SmMn₇O₁₂ (No. 204) by r2SCAN (remark: 4f levels left out) → calculated VBM–CBM gap 0.00 eV
NaBeAsO₄ (No. 82) by diffusion Monte Carlo on cohesion (with LDA's fixed nodes) → cohesive energy E_coh from diffusion quantum Monte Carlo 4.80 eV atom⁻¹
strontium gallate (No. 5) by r2SCAN → magnetic moment per atom 0.00 Bohr magnetons per atom
Nd₂PdAu₂ (No. 12), (001) surface plane by r2SCAN → surface energy 1.04 J m-2
CaCuBi (No. 216) by r2SCAN → density 7.09 g/cm³, energy above the lowest-energy combination of other phases 64 meV per atom, cohesive energy E_c 3.32 eV atom⁻¹, D(E_F) 0.02 per eV per atom
tau-Mo₂Co₂₁B₆ by r2SCAN → incompressibility 244 GPa
LaFe₉Si₄ (No. 140), (103) surface plane by r2SCAN → surface energy 1.95 J m-2
Ca(H₂PO₄)₂·H₂O (No. 2) by G0W0@r2SCAN → calculated min. direct gap (G0W0, incl. SOC) 9.42 eV, calculated G0W0+SOC direct–fundamental gap difference 0.04 eV
TaMo2 (I4/mmm) by r2SCAN → G 116 GPa, Young modulus 301 GPa
SrLaAu3 (Cmcm) by PBEsol → magnetic moment per atom 0.00 Bohr magnetons per atom
CaPd3O4 (Pm-3n) by r2SCAN → density 7.35 g/cm³, energy above the lowest-energy combination of other phases -104 meV per atom, cohesive energy E_c 4.57 eV atom⁻¹, D(E_F) 0.13 per eV per atom
Ca₂CuGe₂ (No. 12) by r2SCAN → calculated VBM–CBM gap 0.00 eV
Hf₂NbAl (No. 225), (310) surface plane by r2SCAN → work function φ 3.74 eV
TiRe₂ (No. 139) by r2SCAN → formation energy from the elements -0.40 eV atom⁻¹
NaZn2InTe4 (I-42m) by r2SCAN+rVV10 → magnetic moment per atom 0.00 Bohr magnetons per atom
stannite Cu₂BeSnS₄ by r2SCAN → formation energy from the elements -0.62 eV atom⁻¹